Simulation summary

Calculations on a barium atom occupying a calcium lattice site (Ba(Ca)) (site 3 of 5) in tetragonal SrCa₁₁ in P4/mmm, No. 123 (1 in 22) with mBEEF yield a density of electronic states g(E) within roughly 0.4 eV on either side of the Fermi level of 1.007 states/eV per atom.

With mBEEF, we obtain for Mo substituting for Nb (6-fold site) in Nb3B2 in P4/mbm (1 in 18) a density of electronic states g(E) within roughly 0.4 eV on either side of the Fermi level of 0.288 states/eV per atom.

Calculations on a neutral phosphorus antisite on the niobium site (P(Nb)) in orthorhombic NbRhP in Pnma, No. 62 (24-atom cell) with optPBE-vdW yield a density of electronic states g(E) within roughly 0.4 eV on either side of the Fermi level of 0.526 states/eV per atom.

Calculations on a neutral oxygen vacancy (V(O)) in rhombohedral SrB₂NbO₆ in R-3, No. 148 (30-atom cell) with HISS yield a density of electronic states g(E) within roughly 0.4 eV on either side of the Fermi level of 0.163 states/eV per atom.

Calculations on Nb4W2SiGe3 in Amm2 with rev-vdW-DF2 yield a density of electronic states g(E) within roughly 0.4 eV on either side of the Fermi level of 0.604 states/eV per atom.

Calculations on Fe3O4 in Amm2 with v2-sregTM yield a density of electronic states g(E) within roughly 0.4 eV on either side of the Fermi level of 0.394 states/eV per atom and a maximum local spin moment of 3.722 μB. Measurements on Fe3O4 (Fd-3m) find an ordered moment of 3.7 μB (powder, for Fe, 298 K, B (octahedral) site, room temperature uncertain).

With HSE06, we obtain for tetragonal FeAl₃Si₂ in I4cm, No. 108 a density of electronic states g(E) within roughly 0.4 eV on either side of the Fermi level of 0.176 states/eV per atom.

With mBEEF, we obtain for tetragonal Sn₄SbAs₂ in I-42m, No. 121 a density of electronic states g(E) within roughly 0.4 eV on either side of the Fermi level of 0.336 states/eV per atom.